Simulation summary

Crystal; Symmetry; Theory; Result
Cs₂CmBr₆; P3̄m1; r²SCAN+rVV10; "sizes of spin moments (with spin-orbit coupling, Cm) 6.34 μB; net spin moment (with spin-orbit coupling) 5.93 μB per formula unit"
EuIK₂O₆; Fm3̄m; DFT (r2SCAN); "sizes of spin moments (with spin-orbit coupling, Eu) 5.90 μB; net spin moment (with spin-orbit coupling) 5.98 μB per formula unit"
Br₅Cs₂OU; I4mm; r²SCAN+U; sizes of spin moments (with spin-orbit coupling, U) 0.74 μB
La2HfFe9; R-3m; DFT (r2SCAN); "sizes of spin moments (with spin-orbit coupling, La) 0.37 μB; sizes of spin moments (with spin-orbit coupling, Hf) 0.60 μB; sizes of spin moments (with spin-orbit coupling, Fe) 2.65 μB; net spin moment (with spin-orbit coupling) 20.12 μB per formula unit"
CoPt₉Sn₂; P4/mmm; DFT (r2SCAN); sizes of spin moments (with spin-orbit coupling, Co) 2.43 μB
Ca₃NiPd₆Pt₂; R3̄m; DFT (r2SCAN); sizes of spin moments (with spin-orbit coupling, Ni) 0.85 μB
Cl₅RbTl₂V; Immm; r²SCAN+U+rVV10; sizes of spin moments (with spin-orbit coupling, V) 2.43 μB
CoFrO₈S₂; P1̄; r²SCAN+U; sizes of spin moments (with spin-orbit coupling, Co) 3.05 μB
Am₂O₇Ta₂; Fd3̄m; DFT (r2SCAN); "sizes of spin moments (with spin-orbit coupling, Am) 5.62 μB; net spin moment (with spin-orbit coupling) 13.60 μB per formula unit"
Cr₂K₂S₆Sn; C2/m; DFT (r2SCAN); sizes of spin moments (with spin-orbit coupling, Cr) 2.77 μB
CdMnO₆Te; P3̄1c; r²SCAN+U; "sizes of spin moments (with spin-orbit coupling, Mn) 2.62 μB; net spin moment (with spin-orbit coupling) 3.00 μB per formula unit"
WCo2Ir; Cmcm; DFT (r2SCAN); sizes of spin moments (with spin-orbit coupling, Co) 1.25 μB
CrRu₂Sb; Fm3̄m; DFT (r2SCAN); "sizes of spin moments (with spin-orbit coupling, Ru) 0.17 μB; sizes of spin moments (with spin-orbit coupling, Cr) 3.03 μB"
Bi₃LaNi₄O₁₂; P1; r²SCAN+U; sizes of spin moments (with spin-orbit coupling, Ni) 1.65 μB
MnNpO₆Ti; P3̄1c; r²SCAN+U; "sizes of spin moments (with spin-orbit coupling, Mn) 4.30 μB; sizes of spin moments (with spin-orbit coupling, Np) 1.03 μB; net spin moment (with spin-orbit coupling) 5.93 μB per formula unit"
PuOF; P4/nmm; DFT (r2SCAN); sizes of spin moments (with spin-orbit coupling, Pu) 4.21 μB
Fe₄Ni₁₅Ta; P4/mmm; DFT (r2SCAN); sizes of spin moments (with spin-orbit coupling, Fe) 3.24 μB
CrN₈Na₄Np₃; C2/m; DFT (r2SCAN); "sizes of spin moments (with spin-orbit coupling, Cr) 2.51 μB; sizes of spin moments (with spin-orbit coupling, N) 0.13 μB; net spin moment (with spin-orbit coupling) 6.68 μB per formula unit"
O₅PaRb₄; I4; DFT (r2SCAN); "sizes of spin moments (with spin-orbit coupling, O) 0.16 μB; net spin moment (with spin-orbit coupling) 1.00 μB per formula unit"
Ac4CuO7; C2/m; DFT (r2SCAN); sizes of spin moments (with spin-orbit coupling, Cu) 0.42 μB
FeNbTe₂; P2₁/c; r²SCAN+rVV10; "sizes of spin moments (with spin-orbit coupling, Fe) 2.51 μB; sizes of spin moments (with spin-orbit coupling, Nb) 0.38 μB; net spin moment (with spin-orbit coupling) 1.99 μB per formula unit"
MnNbTe₃Tl; P2₁/m; r²SCAN+rVV10; "sizes of spin moments (with spin-orbit coupling, Mn) 3.88 μB; sizes of spin moments (with spin-orbit coupling, Nb) 1.05 μB"
BiFeO₅Zn; P2₁/c; r²SCAN+U; sizes of spin moments (with spin-orbit coupling, Fe) 3.87 μB
N₂PtSr₂; I4/mmm; DFT (r2SCAN); "sizes of spin moments (with spin-orbit coupling, Pt) 0.51 μB; sizes of spin moments (with spin-orbit coupling, N) 0.40 μB"